geikielite (TiMgO3) in R-3, +2% biaxial strain in the (11-20) plane; r²SCAN; lattice constant c: 14.16 Å; density: 3.800 g/cm³; mean distance to the nearest neighbour: 1.903 Å; shortest distance from O to its first shell of neighbours: 1.857 Å; longest distance from O to its first shell of neighbours: 2.202 Å; strain normal to the (11-20) plane: -1.357 % [experimental value: unstrained TiMgO3 (geikielite, R-3): density 3.895 g/cm³; unstrained TiMgO3 (geikielite, ilmenite type, R-3): a = 5.054, c = 13.898 Å (299 K, X-ray diffraction)]
IrPt4 in I4/m, -1% uniaxial strain along [110]; r²SCAN; volume: 15.0 Å³ per atom
ZnSiN2 in R-3m; PET-OMat-S (machine-learned potential) (remark: without LO-TO splitting); top optical phonon: 710 cm⁻¹
Ni7Ge in Fm-3m, +1.2% biaxial strain in the (001) plane; GGA-PBEsol; lowest optical phonon at the zone centre (negative if imaginary): 111.2 cm⁻¹
Ag2InAu2Sb in P-4m2; GGA-PBEsol; energy of formation: -0.02 eV per atom
WMoGe4 in Cmmm, at 6 GPa; DFT-LDA; density of states within about 0.2 eV of the Fermi level: 0.251 states/eV per atom
ZnHg2SSe2 in Cmc21; PET-OMat-S (machine-learned potential); volume: 26.8 Å³ per atom
GaInAsSb in P3m1; GGA-PBEsol; volume: 28.5 Å³ per atom